Simulation summary

r2SCAN-L gives orthorhombic magnesium orthotitanate (Pbam) a cell volume per atom of 10.2 A^3/atom. r²SCAN gives SiGe (R-3m) (+3% biaxial strain in the (11-20) plane, other dimensions held) a calculated lowest direct bandgap of 0.692 eV. PBEsol+SOC gives tetragonal Ru2LuB2 (I4/mmm) an average DOS within approximately ±0.2 eV of the Fermi level of 0.602 states/eV per atom. HSEsol predicts that HfH2SeS (C2/m) has a calculated E_gap of 1.32 eV.